Ni on the Al site (Ni$_\text{Al}$) in wurtzite AlN (charge 0, spin 3/2, about C3v symmetry, nucleus: Al with 4 N at 1.88 to 1.90 Å, 3.08 Å from the atom with the most spin, mean of 3 alike) was studied in HSE06 (remark: the isotropic part lacks core polarization), where its smallest-magnitude principal value of the ²⁷Al hyperfine tensor equals -0.56 MHz, its intermediate-magnitude principal component of A(²⁷Al) equals 0.96 MHz and its largest-magnitude principal component of A(²⁷Al) equals -1.18 MHz.

Within HSE06, Al on Si's site next to interstitial Li in alpha-quartz SiO2 (space group P3221) (charge -1, spin 1/2, about C1 symmetry, nucleus: Al with 4 O at 1.70 to 1.76 Å and 1 Li at 2.56 Å, part of the defect, 5.06 Å from the atom with the most spin) (remark: this charge is never the stable one; the isotropic part lacks core polarization) is found to have a smallest-magnitude principal value of the ²⁷Al hyperfine tensor of 0.02 MHz, an intermediate-magnitude principal component of A(²⁷Al) of 0.05 MHz and a largest-magnitude principal component of A(²⁷Al) of 0.54 MHz.

Within HSE06, F on O's site next to Zn on Al's site in α-Al2O3 (space group R-3c) (charge +1, spin 1/2, about C1 symmetry, nucleus: Al with 6 O at 1.85 to 1.95 Å, 1.95 Å from the atom with the most spin) (remark: the isotropic part lacks core polarization) is found to have a smallest-magnitude principal value of the ²⁷Al hyperfine tensor of -12.7 MHz, an intermediate-magnitude principal component of A(²⁷Al) of -15.5 MHz and a largest-magnitude principal component of A(²⁷Al) of -15.7 MHz.

Within HSE06, the complex formed by the Cu interstitial and Al on the Hf site (Cu$_\text{i}$–Al$_\text{Hf}$) in baddeleyite-type HfO$_2$ (charge -1, spin 1/2, about C1 symmetry, nucleus: Al with 5 O at 1.84 to 2.00 Å and 1 Cu at 2.53 Å, part of the defect, 2.53 Å from the atom with the most spin) (remark: this charge is never the stable one; the isotropic part lacks core polarization) is found to have a smallest-magnitude principal value of the ²⁷Al hyperfine tensor of -0.75 MHz, an intermediate-magnitude principal component of A(²⁷Al) of -1.26 MHz and a largest-magnitude principal component of A(²⁷Al) of -1.62 MHz.

Within HSE06, the complex formed by Li on the Zn site and Al on the Zn site (Li$_\text{Zn}$–Al$_\text{Zn}$) in Ga1 In1 O4 Zn1 (space group #10) (Ga and Zn ordered in rows, charge +1, spin 1/2, about C1 symmetry, nucleus: Al with 5 O at 1.80 to 2.09 Å, part of the defect, 4.14 Å from the atom with the most spin) (remark: the isotropic part lacks core polarization) is found to have a smallest-magnitude principal value of the ²⁷Al hyperfine tensor of -0.06 MHz, an intermediate-magnitude principal component of A(²⁷Al) of -0.80 MHz and a largest-magnitude principal component of A(²⁷Al) of -0.82 MHz.

The complex formed by vanadium on the Si site and Al on the Si site in 4H-SiC (4H polytype, charge -1, spin 1/2, on the hexagonal site of Si and the quasi-cubic site of Si, about Cs symmetry, nucleus: Al with 4 C at 1.97 to 2.00 Å, part of the defect, 3.09 Å from the atom with the most spin) was studied in HSE06 (remark: the isotropic part lacks core polarization), where its smallest-magnitude principal value of the ²⁷Al hyperfine tensor equals -0.60 MHz, its intermediate-magnitude principal component of A(²⁷Al) equals -1.82 MHz and its largest-magnitude principal component of A(²⁷Al) equals -3.32 MHz.

Within HSE06, Al on Ti's site next to a vacancy of O in tetragonal SrTiO3 (space group I4/mcm) (charge +2, spin 1/2, on the O site with 4 Sr and 2 Ti at a mean 2.49 Å, about C1 symmetry, nucleus: Al with 5 O at 1.78 to 1.85 Å, part of the defect, 1.84 Å from the atom with the most spin) (remark: some of the distortion may be the host's own; the isotropic part lacks core polarization) is found to have a smallest-magnitude principal value of the ²⁷Al hyperfine tensor of -30.1 MHz, an intermediate-magnitude principal component of A(²⁷Al) of -30.4 MHz and a largest-magnitude principal component of A(²⁷Al) of -32.5 MHz.